Computed values

Task: estimate the DFT (r2SCAN) result for the (110) surface of titanium monoselenide (TiSe) (Pnma, no. 62) (film 7.5 angstroms in thickness) (remark: doubtful: the gap is so narrow that the bands may be crossed or inverted).
Answer: calculated band gap 0.1 eV

Task: estimate the DFT (r2SCAN) result for Mg$_{2}$RuSn (P6$_{3}$/mmc, no. 194).
Answer: calculated band gap 0.0 eV

Task: estimate the hybrid DFT (HSE06) result for the LaIrZn(11$\bar{2}$0) surface (P$\bar{6}$m2, no. 187) (film 6.5 angstroms in thickness).
Answer: calculated band gap 0.0 eV

Task: estimate the TASK result for Ge$_{2}$BiSbTe$_{6}$ (Cm, no. 8).
Answer: calculated band gap 0.0 eV

Task: estimate the hybrid DFT (HSE06) result for the V$_{4}$C$_{3}$(10$\bar{1}$1) surface (R$\bar{3}$m, no. 166) (film 12.5 angstroms in thickness).
Answer: calculated band gap 0.0 eV

Task: estimate the HSEsol result for Sr$_{4}$STe$_{3}$ (Cmmm, no. 65).
Answer: calculated band gap 2.3 eV

Q: What does hybrid DFT (HSE06) give for BaRhGe$_{3}$ (I4mm, no. 107)?
A: The calculated band gap is 0.0 eV.

Task: estimate the evGW@r2SCAN result for SrSiVBiO$_{8}$ (P3, no. 143).
Answer: calculated band gap 3.8 eV